Calculated properties

1. amorphous InGaZnO4 of low density (5.24 g/cm³), Zn atom (bonded to 5 O; 3.82 Å from the defect) at an O vacancy holding one H (charge -1; as H on metal; the missing O was bonded to 2 In and 1 Ga; nearest metals In at 1.6 Å, In at 2.0 Å, In at 2.9 Å, In at 3.5 Å and Ga at 3.5 Å): r2SCAN meta-GGA (remark: such values missed their lab check; a learned potential made the glass; metals trap two of the electrons, and in HSE06 such forms are almost never as stable as charge +1) ⁶⁷Zn quadrupolar coupling constant C_Q 8.6 MHz, EFG tensor asymmetry 0.22